| compound | symmetry | case | method | remark | result |
|---|---|---|---|---|---|
| PdNi | Pmmn | - | SevenNet-l3i5 (machine-learned potential) | - | lowest optical phonon at the zone centre (negative if imaginary) 109.1 cm⁻¹ |
| ordered Hf$_{0.5}$Ti$_{0.5}$O$_2$ | #12 | -1.5% strain applied along the [010] axis | DFT (PBE) | - | mean electron mass 0.86 electron masses |
| SrCaTi2O6 | Imm2 | - | SevenNet-0 (machine-learned potential) | - | volume 12 Å³ per atom |
| Cd2SSe | R-3m | - | MACE-MPA-0 (machine-learned potential) | - | bulk modulus 64 GPa |
| Al$_3$SbAs$_2$O$_{12}$ | #5 | - | DFT (PBE) | - | energy of formation -2.0 eV per atom |
| NaLaZn2Cd2P4 | Pm | +2% uniaxial strain along [010] | DFT (PBEsol) | - | volume 21 Å³ per atom |
| Mo$_3$Ni$_2$Si$_{10}$ | #139 | - | PET-OMat-S (machine-learned potential) | - | bulk modulus 162 GPa |
| Re$_3$Mn$_3$Pt$_2$ | #187 | - | DFT (PBE) | doubtful | density of states within about 0.2 eV of the Fermi level 0.415 states/eV per atom |
| ordered CuAl$_{0.5}$Ga$_{0.5}$O$_2$ | #44 | ε$_{biax}$ = +1% in the (001) plane | r²SCAN+D4 | - | mean electron mass 0.56 electron masses |
| RuIr | #187 | ε$_{biax}$ = -1.2% in the (0001) plane | DFT (PBE) | doubtful | energy relative to the unstrained cell 8.525 meV/atom |
| Co$_2$CuAg | #156 | - | EAM (force field) | without LO-TO splitting | top optical phonon 285 cm⁻¹ |
| HfMoTe4 | Pm | - | SevenNet-l3i5 (machine-learned potential) | doubtful: it includes the strain energy of another functional's geometry | energy of formation -0.5 eV per atom |
| ordered Cd$_{0.5}$Zn$_{0.5}$S$_{0.5}$Se$_{0.5}$ | #156 | +3.6% [0001] uniaxial strain, lateral dimensions fixed | DFT-LDA | - | lowest optical phonon at the zone centre (negative if imaginary) 50.33 cm⁻¹ |
| CuPd$_2$AuSn$_2$ | #164 | at a pressure of 10 GPa | r2SCAN meta-GGA | - | change in volume -6.368 % |
| ScInGa$_2$O$_6$ | #146 | - | SevenNet-0+D3(BJ) (machine-learned potential) | - | shear modulus (Hill average) 68.16 GPa; Young's modulus (Hill average) 182.2 GPa; elastic constant C11 302.0 GPa; elastic constant C12 158.2 GPa; elastic constant C13 126.5 GPa; elastic constant C33 258.5 GPa |
| ordered CdBiS$_2$I$_{0.5}$Br$_{0.5}$ | #8 | - | GLLB-SC | - | hole mass (harmonic mean over directions) 1.605 m_e |